First-principles data

formula	space group	system	theory	remark	result
Zn₄Si₃GeO₁₂	No. 146	-	HSE06	-	enthalpy of mixing ΔH_mix from the R3c end members ZnGeO₃ and ZnSiO₃ 6.328 meV per atom
NiCa₂Si₃	No. 189	-	r2SCAN	-	formation energy per atom -0.52 eV per atom
MgRb₂CsBr₅	No. 71	-	r2SCAN	-	effective mass of electrons 0.37 mₑ
Pb₄S₂SeTe	No. 5	point defect Pbᵢ⁰, relative to the pure elements, supercell of 32 atoms	r²SCAN+rVV10	-	E_f 2.06 eV
HgNaCsTe₂	No. 119	point defect Te_{Hg}⁰, relative to the pure elements, supercell of 45 atoms	PBEsol	-	E_f 1.12 eV
Cu2As2ClF9	P1	far pair	r²SCAN+rVV10	not the ground state	calculated largest Eg near the Fermi energy 2.168 eV; calculated HOMO-LUMO energy gap ΔEHL 1.260 eV
PbCa₄Te₅	No. 139	-	vdW-DF3-opt2	doubtful: it includes the strain energy of another functional's geometry	formation energy per atom -1.44 eV per atom
Bi₃Te₂S	No. 164	point defect Si_{Bi} (next to 3 Bi), substituted fraction x = 1/18	r²SCAN+D3(BJ)-ATM	doubtful: the moment doesn't fit the electron count, so bands are partly filled on this k-mesh	net spin magnetisation per cell 0.556 μB; maximum site-projected spin moment 0.098 μB
RhKSeS	No. 12	-	LAK	doubtful: it includes the strain energy of another functional's geometry	formation energy per atom -0.91 eV per atom
In₂Au₃Pd₄	No. 12	-	HSEsol	-	density of states N(E) averaged over approximately EF ± 0.4 eV 0.246 states/eV per atom
Sn₄Pb₄S₂Te₅Se	No. 10	-	PET-MAD-S 1.6 (machine-learned potential)	-	polycrystalline shear wave velocity 1.801 km s⁻¹; θD from elastic constants 190.0 K
2H-GaCuO₂	-	point defect Ti_{Ga}, substituted fraction x = 1/8	LDA	doubtful: it includes the strain energy of another functional's geometry	substitution energy -1.97 eV
CrAgBaTe₃	No. 11	-	r2SCAN	-	maximum site-projected spin moment 3.323 μB
ZrTe5	Cmcm	Co substituting for Zr, 1 in 6	HSE06	doubtful: the moment doesn't fit the electron count, so bands are partly filled on this k-mesh	calculated HOMO-LUMO energy gap ΔEHL 0.000 eV; net spin magnetisation per cell 3.5 μB; maximum site-projected spin moment 2.413 μB
Zn₈SSe₇	No. 156	point defect V_{Zn}⁰ (site 1 of 8), 48-atom supercell	SOGGA11	doubtful: the moment doesn't fit the electron count, so bands are partly filled on this k-mesh	net spin magnetisation per cell 0.613 μB; maximum site-projected spin moment 0.064 μB
Al₃Zn₆AuAg₂La₁₂	No. 12	-	PET-OMAD-S (machine-learned potential)	doubtful: this method may have relaxed the cell to another structure than the given one	highest Gamma-point phonon wavenumber of the calculated cell 219.3 cm-1; enthalpy of mixing ΔH_mix from the C2/m end members La₄AgZn₂Al and La₄AuZn₂Al 0.224 meV per atom